Calculations on vanadomalayaite (CaO5SiV) with r2SCAN+U (remark: the magnetic order is undecided) yield a net magnetic moment of 0.00 μB/atom. With r2SCAN, we obtain for the (010) surface of HfTi2C in Cmmm a work function of 3.19 eV. Calculations on tetragonal CuGaO3SSr2 in P4/nmm, No. 129 with r2SCAN yield a shear modulus of 59 GPa and a Young's modulus of 148 GPa. With r2SCAN, we obtain for TmAu3Al7 in R-3c (remark: 4f moments left out) a net magnetic moment of 0.00 μB/atom. With HSE06, we obtain for tetragonal ordered Ba0.5Sr0.5F2 in I4_1/amd, No. 141 a calculated least direct gap of 8.92 eV. With r2SCAN+U, we obtain for orthorhombic CaO9P2V2 in Pnma, No. 62 a density of 3.44 g/cm³ and an energy above competing phases of -19 meV/atom. With AFQMC on cohesion (with the RPA's size correction), we obtain for tetragonal AlKTe2 in I4/mcm, No. 140 a cohesive energy by AFQMC of 3.28 eV per atom and a share of the cohesive energy that comes from correlation of 39.6 %. Calculations on monoclinic O8SrV4 in C2/m, No. 12 with r2SCAN+U yield a volume of 13.6 Å³/atom. Calculations on Mn3Pd5 in Cmmm with r2SCAN yield a density of 9.75 g/cm³, an energy above competing phases of 2 meV/atom, a cohesive energy of 4.25 eV/atom and a states at Fermi level of 0.29 per eV per atom. With r2SCAN, we obtain for the (101) face of orthorhombic RuSc3Si3 in Pnma, No. 62 a surface energy of 1.63 J/m2. With r2SCAN, we obtain for trigonal AlO3Sn in P-31m, No. 162 a formation energy of -2.37 eV/atom. Calculations on rhombohedral Hf2IrMn3 in R-3m, No. 166 with r2SCAN (remark: the magnetic order is undecided) yield a largest atomic moment of 3.09 μB, a magnetisation of 0.00 T, a size of the spin polarisation at Fermi level of 0.00 % and a lead of parallel spins over the best other order of -54 meV per magnetic atom. Calculations on Fe3GaAl2 in P4/mmm with r2SCAN yield a bulk modulus of 141 GPa. With r2SCAN+rVV10, we obtain for the (10-13) face of trigonal AlGeTe3 in P-31m, No. 162 a surface energy of 0.24 J/m2. With r2SCAN, we obtain for monoclinic As2Gd3Te in C2/m, No. 12 a formation energy of -1.74 eV/atom. With r2SCAN, we obtain for CaPt4Si2 in P42/mnm a bulk modulus of 184 GPa.